Calculated properties

Calculations on the C_Si-B_Si complex in 3C-SiC (F4̄3m) (3C polytype, charge +1, Cs symmetry, atom: the defect's C, with 3 C as neighbours) with DFT-r2SCAN (remark: the structure may be metastable in r2SCAN) yield an Einstein frequency along the stiffest axis (all other atoms fixed) of 855 cm⁻¹, a single-atom vibrational frequency along the axis of intermediate stiffness with all other atoms frozen of 720 cm⁻¹ and an Einstein-oscillator wavenumber ν̃_E for one atom vibrating along its axis of smallest force constant in an otherwise rigid lattice of 452 cm⁻¹.

Calculations on F on O's site next to Si on Hf's site in HfZrO4 (Pc) (polar orthorhombic phase, Hf and Zr in alternate (001) planes, charge -1, at a 4-fold site of O, C1 symmetry, atom: the defect's Si, with 3 O as neighbours) with DFT-r2SCAN yield an Einstein frequency along the stiffest axis (all other atoms fixed) of 456 cm⁻¹, a single-atom vibrational frequency along the axis of intermediate stiffness with all other atoms frozen of 402 cm⁻¹ and an Einstein-oscillator wavenumber ν̃_E for one atom vibrating along its axis of smallest force constant in an otherwise rigid lattice of 359 cm⁻¹.

With RPBE at r²SCAN's lattice, we obtain for the Hf_Al-C_N complex in AlN (charge 0, C3v symmetry, atom: the defect's C, with 3 Al and 1 Hf as neighbours) an Einstein frequency along the stiffest axis (all other atoms fixed) of 756 cm⁻¹.

Calculations on Al on Y's site next to Ca on Y's site in cubic Y2O3 (Ia-3) (charge -1, C1 symmetry, atom: the defect's Al, with 4 O as neighbours) with DFT-r2SCAN yield an Einstein frequency along the stiffest axis (all other atoms fixed) of 444 cm⁻¹, a single-atom vibrational frequency along the axis of intermediate stiffness with all other atoms frozen of 412 cm⁻¹ and an Einstein-oscillator wavenumber ν̃_E for one atom vibrating along its axis of smallest force constant in an otherwise rigid lattice of 402 cm⁻¹.